Computed values

1. HfO2:Fe (Pca2₁, 6.25% cation-site substitution, 1.56% of O sites vacant for charge balance), stress-free, one quasi-random Hf30Fe2O63 cell, uniform polarization reversal with oxygen crossing the cation planes, through Pbcm: HSE06 on r2SCAN+rVV10 geometries (remark: not checked against measurements) activation barrier for ferroelectric switching 178.5 meV per formula unit
2. Hf0.5Zr0.5O2:Ga (Pca2₁, 6.25% cation-site substitution, 1.56% of O sites vacant for charge balance), (001) film at -1% biaxial strain, one quasi-random Hf15Zr15Ga2O63 cell, uniform polarization reversal with the polar and spacer layers swapping roles: PBEsol (remark: not checked against measurements) activation barrier for ferroelectric switching 44.6 meV per formula unit, E_reversed − E_initial (dopants fixed in place) 24.4 meV per formula unit, Ps along c (ΔP/2) 49.2 μC cm⁻²